Calculated properties

compound  symmetry  case  functional  remark  result
Si (silicon)  -  substitutional Te impurity paired with interstitial C, net magnetization 1 μB (q = +1), 0 μB (q = 0)  HISS  this method missed its lab check  transition level above valence band (+1/0) 0.86 eV; transition level below conduction band (+1/0) 0.56 eV
an extra Co atom in amorphous Al2SiO5  -  mean over cells' lowest sites  HSE06 on r2SCAN geometries  not checked against measurements; a learned potential made the glass; charge or spin leaves the guest in some cells; an electronic state is unsure  transition level above valence band (+3/+2) 0.05 eV
zinc-blende boron arsenide  -  vanadium substitutional on B  r2SCAN with HSE06 band edges  less sure for a partly filled d or f shell; this method missed its lab check  transition level above valence band (0/-1) 1.08 eV; transition level below conduction band (0/-1) 0.75 eV
Ga3AlP4  P-43m  Ti on Ga's site, an ordered alloy  DD-RSH-CAM  less sure for a partly filled d or f shell; this method missed its lab check  transition level above valence band (+1/0) 0.60 eV; transition level below conduction band (+1/0) 1.77 eV; transition level above valence band (0/-1) 1.75 eV; transition level below conduction band (0/-1) 0.62 eV
gallium aluminum phosphide (GaAl$_{3}$P$_{4}$)  P$\bar{4}$3m  Si substitutional on Ga, alloy with ordered site occupancies  r2SCAN with HSE06 band edges + a hydrogenic model with r2SCAN's band mass  this method missed its lab check  transition level above valence band (+1/0) 2.16 eV; transition level below conduction band (+1/0) 0.15 eV
interstitial O in amorphous In-Ga oxide (In:Ga = 3:1)  -  at a site where it rests at charge 0 as a peroxide ion, with O bonded to In at 2.09 Å, In at 2.23 Å, and O bonded to In at 2.20 Å, In at 2.22 Å  DFT-r2SCAN  a learned potential made the glass; not checked against measurements, and a related check on crystals missed; one site in one model  transition level above valence band (0/-2) 0.74 eV
tantalum occupying one tungsten site in a single layer of 2H-WS$_{2}$ in vacuum with both in-plane lattice constants reduced by 2%  -  -  DFT-HSE06  depends on the cell's size; such values missed their lab check  transition level above valence band (0/-1) 0.58 eV; transition level below conduction band (0/-1) 1.97 eV; transition level relative to the vacuum level (0/-1) -5.45 eV
Nb on Mo's site beside Cl on S's site in free-standing monolayer 2H-MoS$_{2}$  -  -  dielectric-dependent range-separated hybrid r2SCAN  such values missed their lab check  transition level above valence band (0/-1) 2.59 eV; transition level below conduction band (0/-1) 0.17 eV; transition level relative to the vacuum level (0/-1) -4.07 eV